* Al1 Pt1 Sc1 (Pnma): DFT-r2SCAN fully quasi-harmonic mean linear thermal expansivity at T = 300 K computed with r2SCAN 10.1 ppm/K, r²SCAN fraction of the positive part of CTE(300 K) compensated by modes with γ_i < 0 1 %, lowest linear thermal expansion coefficient in any direction at 300 K (r2SCAN) 2.1 ppm/K, maximum directional CTE α_max (r2SCAN, 300 K) 16.8 ppm/K
* Cu1 F6 Ti1 (P-1): DFT-HSE06 calculated band gap 4.7 eV
* Be1 Cu2 Si1 Te4 (I-42m): DFT-r2SCAN ε_elec from r2SCAN 10.77
* stannite Cu2HgSiTe4(001) surface (I-42m): DFT-r2SCAN ionization potential 4.7 eV